mBEEF gives tetragonal Al2Co3V (space group No. 123) (lattice fixed to that of ZrCo3Al2) a calculated electronic band gap of 0.00 eV. HLE16 predicts that cristobalite-type BAsO4 ((110) plane strained biaxially by -2.4%) has a calculated electronic band gap of 5.16 eV. LAK predicts that hexagonal NiSrP (space group No. 187) has a calculated electronic band gap of 0.00 eV. DD-r2SCANH gives stannite Cu2CdSiTe4 (space group I-42m) a calculated electronic band gap of 1.28 eV. MN12-SX predicts that layered NbLiO2 has a calculated electronic band gap of 2.54 eV. PBEsol gives rock-salt BaO (+1.6% [001] uniaxial strain) a calculated electronic band gap of 1.81 eV. In the lab, unstrained BaO (NaCl structure, Fm-3m) shows a band gap of 3.98 eV (2 K, direct, at X). B1WC predicts that chalcopyrite GaAgTe2 has a calculated electronic band gap of 1.24 eV. As measured, GaAgTe2 (I-42d) has a band gap of 1.32 eV (chalcopyrite, 298 K, direct). GW (G₀W₀@r2SCAN) gives rhombohedral Zn5S4Te (space group No. 160) (P = 4.5 GPa) a calculated electronic band gap of 1.54 eV. r²SCAN gives rhombohedral ThSrBr6 (space group No. 148) a calculated electronic band gap of 4.39 eV. TM gives tetragonal Pt2VTa (space group No. 123) a calculated electronic band gap of 0.00 eV. HSE12 predicts that monoclinic AlBN2 (space group No. 8) (P = 4.5 GPa) has a calculated electronic band gap of 4.60 eV. PBEsol predicts that HfAu2 (space group P6/mmm) has a calculated electronic band gap of 0.00 eV.